Computed values

Task: estimate the LDA result for hexagonal Cl6 Cs1 Mg2 Tl1 in P-6m2 (remark: doubtful: it includes the strain energy of another functional's geometry).
Answer: energy relative to the composition-weighted average of CsMgCl3 and TlMgCl3 in their P63/mmc forms 4.345 meV/atom